{"compound": "BH3 adsorbed on bare monoclinic ZrO2(-111)", "system": "coverage 0.75 per nm², intact", "method": "r2SCAN+rVV10", "net QTAIM charge of the adsorbate [e]": 0.09, "adsorption-induced vacuum level shift [eV]": 0.23}
{"compound": "β-gallium sesquioxide", "space_group": "C2/m, #12", "system": "substitutional Fe on the Ga site (Fe_Ga), Ga site in a shell of 6 O, mean radius 2.00 Å, charge states +1 and 0 with net moments of 4 μB and 5 μB respectively", "method": "HISS", "remark": "the spin is unsure; such values missed their lab check", "FWHM at 0 K of the luminescence from electron capture by a centre of charge +1 [eV]": 0.63}
{"compound": "the gas-phase reaction SnCl3(NEtMe) → SnCl3 + NEtMe", "method": "a collision-limit estimate on ωB97M(2)//PBE0-D3(BJ)", "remark": "not checked against measurements", "log10(k∞,max/s⁻¹) at 200 °C": -8.6, "log10(k∞,max/s⁻¹) at 300 °C": -3.7, "log10(k∞,max/s⁻¹) at 400 °C": -0.2}
{"compound": "amorphous SiO2 film surface with an areal OH density of 4.1/nm²", "system": "H2O adsorbed on a full inhibitor layer of acetic acid (bound by AcOH + OH* → C2H3O2* + H2O; 3.4 per nm²), cell footprint 1.45 nm²", "method": "transition-state theory on HSE06-D3(BJ)//r2SCAN+rVV10", "remark": "r2SCAN+rVV10 missed its lab check on layers' densities and losses; one patch of a glass that a learned potential made; the slab has a lower form", "kB T² d ln k_des/dT for molecular desorption at 250 °C [eV]": 0.42, "log10 k_des (k_des in s⁻¹) for desorption of the intact molecule at 150 °C": 11.0, "log10 k_des (k_des in s⁻¹) for desorption of the intact molecule at 250 °C": 12.0, "log10 k_des (k_des in s⁻¹) for desorption of the intact molecule at 350 °C": 12.7, "log10 k_des (k_des in s⁻¹) for desorption of the intact molecule at 450 °C": 13.1}
{"compound": "interstitial-type H defect near the boundary of non-crystalline ZrO2 on non-crystalline Al2O3", "system": "1.7 Å from interface 1 in a-Al2O3, bonded to 1 O for q = +1 and to 1 Al for q = -1", "method": "HSE06 hybrid DFT", "remark": "one site in one model; this method missed its lab check", "(+1/-1) charge transition level above the VBM of amorphous ZrO2 [eV]": 3.81, "EC − Et (+1/-1, a-ZrO2) [eV]": 1.25, "(+1/-1) charge transition level above the VBM of amorphous Al2O3 [eV]": 3.81, "EC − Et (+1/-1, a-Al2O3) [eV]": 1.63}
{"compound": "gas-phase reaction GaMe(OMe)2 → GaMe(OMe) + OMe", "method": "a collision-limit estimate on PBE0-D3(BJ)", "remark": "not checked against measurements", "log10(k∞,max/s⁻¹) at 200 °C": -20.2, "log10(k∞,max/s⁻¹) at 300 °C": -13.3, "log10(k∞,max/s⁻¹) at 400 °C": -8.5}
{"compound": "Si–Si bond-breaking reaction between HF2⁻ and Si(GeH3)2(OH)-SiH3, a cluster model for SiGe, in water", "system": "microsolvated by 3 extra waters, 1 mol/L etchant, associative route", "method": "LC-ωPBE-D3(BJ)/SMD//B3LYP-D4", "remark": "this method missed its lab check; the vibrations don't confirm a saddle", "ΔG(TS3, H transfer) vs. separated reactants at 25 °C [kJ mol⁻¹]": 86.4}
{"compound": "dissociative electron capture by gaseous SiHF2Br to give SiHFBr + F⁻", "method": "PBE0-D3(BJ)//ωB97X-D3(BJ)", "remark": "not checked against measurements", "thermochemical threshold at 0 K [eV]": 3.26}